{"compound": "Y2O2Se", "space_group": "I4/mmm, tetragonal", "method": "MACE-MPA-0 (machine-learned potential)", "cell volume per atom [Å³/atom]": 18}